Simulation summary

Q: What does HSE06 give for the Ga_Si substitutional defect near the Si3N4/GaN interface, polar-face model (a-Si3N4/GaN(0001) Ga-face, interface 1, 4.0 Å into the a-Si3N4, site bonded to 4 N) (remark: one site in one model; this method missed its lab check)?
A: The isotropic N-14 hyperfine coupling constant of the atom with the largest spin density, charge state 0 is 25.2 MHz.

Task: estimate the HSE06 result for the N_O defect near the Al2O3-on-Al0.25Ga0.75N(0001) interface (1.0 Å inside the amorphous Al2O3 from interface 1, where it meets the Ga face (0001) of Al0.25Ga0.75N, site with bonds to 2 Al and 1 Ga) (remark: one site in one model; this method missed its lab check).
Answer: isotropic N-14 hyperfine coupling constant of the atom with the largest spin density, charge state +3 29.4 MHz

Q: What does HSE06 give for a vacancy on the Ga site near the interface of HfO2 and GaN (0001) (d = 6.1 Å from interface 1 into GaN, (0001) Ga-face of GaN abutting HfO2, NN: 4 N) (remark: one site in one model; this method missed its lab check)?
A: The isotropic N-14 hyperfine coupling constant of the atom with the largest spin density, charge state 0 is 12.2 MHz.